[DFT-r2SCAN] CdSnO3 [Pnma], +0.75% uniaxial strain along [010]: mean electron mass = 0.19 electron masses
[DFT-PBEsol] spinel CdAl2O4 [Fd-3m, cubic]: mean electron mass = 0.30 electron masses
[GLLB-SC] double perovskite Cs2NaInCl6, -1.6% equibiaxial strain in (001): mean electron mass = 0.55 electron masses
[r2SCAN+D3(BJ)] Bi2Te2Se, two-dimensional (2D) nanosheet: mean electron mass = 0.11 electron masses